According to DFT-LDA, (La, Sc) co-substituted perovskite BaTiO3 (2 La on Ba sites and 2 Sc on Ti sites per 8 formula units) (monoclinic Cm, one special quasirandom structure, stress-free, pseudocubic axes a ≤ b ≤ c) (remark: the same calculation in PBEsol on the r2SCAN+rVV10 structure missed its lab check) has an electronic contribution to the permittivity along a of 5.90, an ε_∞ along b of 5.81 and an ε_∞ (E ∥ c) of 5.81.